bare Rh(111), surface Rh atom (bonded to 9 Rh, and to C and Ni of the adsorbate; 0.2 Å above the adsorbate-free surface's top heavy atom; one of 2 alike) beside the adsorbed product of the step Ni(CO)4 → Ni(CO)3* + CO*, coverage 1.01 per nm² | r2SCAN on r2SCAN+rVV10 geometries (remark: the product may have lower forms) | Bader charge of Rh (ground state) 0.01 e | Bader charge of Rh (with the core hole, counting its charge) -0.10 e
added Rh atom in a-SiCN:H (H content 21 at.%), charge +1, mean over cells' lowest sites | r2SCAN (remark: the glass is a bond-switching model; the guest binds to a flaw of the glass in some cells) | Bader charge of Rh -0.10 e | net spin moment 1 μB
extra Rh atom in organosilicate glass (SiCOH) whose bridges are one-quarter CH2, charge +2, mean over cells' lowest sites | r2SCAN (remark: the glass is a bond-switching model) | Bader charge of Rh 0.77 e | net spin moment 1 μB
an extra Rh atom in amorphous Al2SiO5, charge 0, mean over cells | r2SCAN (remark: a learned potential made the glass) | Bader charge of Rh (at the start of migration) -0.06 e | net spin moment (at the start of migration) 1 μB | distance from Rh to its nearest atom (at the start of migration) 2.10 Å | strain energy of the glass (at the start of migration) 0.87 eV
TiN (Fm-3m), migration of the Rh interstitial | r2SCAN | Bader charge of Rh (in the lowest state) 0.04 e | magnetic moment of Rh (in the lowest state) 0 μB | relaxation volume (in the lowest state) 24.8 Å³ | shortest Rh-N distance (in the lowest state) 2.00 Å | shortest Rh-Ti distance (in the lowest state) 2.08 Å
an extra Rh atom in amorphous GeSe2, charge +1, mean over cells' lowest sites | r2SCAN (remark: a learned potential made the glass; the guest binds to a flaw of the glass in some cells) | Bader charge of Rh 0.11 e | net spin moment 0.0 μB
single interstitial Rh atom in a-La2O3, charge +3, mean over cells' lowest sites | r2SCAN (remark: a learned potential made the glass) | Bader charge of Rh 1.09 e | net spin moment 1.3 μB
RuTi (Pm-3m), vacancy-mediated Rh diffusion, starting from Rh on Ti's site and a vacancy of Ti, whose lowest pair has Rh moved to Ru's site | r2SCAN | Bader charge of Rh (in the lowest state) -1.22 e | magnetic moment of Rh (in the lowest state) 0 μB | relaxation volume (in the lowest state) -7.7 Å³ | shortest Rh-Ti distance (in the lowest state) 2.61 Å | shortest Rh-Ru distance (in the lowest state) 2.70 Å
TiSi (Pnma), Rh substitutional on Ti (Rh_Ti) | r2SCAN | Bader charge of Rh -0.67 e | magnetic moment of Rh 0 μB | relaxation volume -2.0 Å³ | shortest Rh-Si distance 2.50 Å | shortest Rh-Ti distance 3.21 Å
MoC (P-6m2), Rh migration by the interstitial mechanism | r2SCAN | Bader charge of Rh (at the transition state) -0.37 e | magnetic moment of Rh (at the transition state) 0 μB | relaxation volume (at the transition state) 20.3 Å³ | shortest Rh-C distance (at the transition state) 2.02 Å | shortest Rh-Mo distance (at the transition state) 2.31 Å